Computed values

ordered PdGe0.5Si0.5 [Pmn21], (001) in-plane biaxial strain of +0.75%
functional: MACE-MPA-0 (machine-learned potential)
cell volume per atom: 15.6 Å³ per atom

Al2GaP2As [P3m1], -1% uniaxial strain parallel to [11-20]
functional: MACE-MPA-0+D3(BJ) (machine-learned potential)
cell volume per atom: 20.9 Å³ per atom

Ga3N2As [P3m1], (0001) in-plane biaxial strain of +1%
functional: PET-OMat-S (machine-learned potential)
cell volume per atom: 15.4 Å³ per atom

LiMg2 intermetallic [P-3m1]
functional: MEAM (force field)
cell volume per atom: 22.3 Å³ per atom